Simulation summary

At the r²SCAN+rVV10 level, iPrOH adsorbed on bare NiSi(010), in the setting Pnma, whose b is the shortest axis (coverage 0.89 per nm², intact) (remark: the thin slab distorts; the surface is metastable, as it has a lower form) shows a shortest O-Si bond length between adsorbate and surface of 1.84 Å, a largest adsorption-induced change in C-O bond length of 0.067 Å, a largest adsorption-induced change in O-H bond length of 0.041 Å and a largest adsorption-induced change in C-C bond length of -0.013 Å.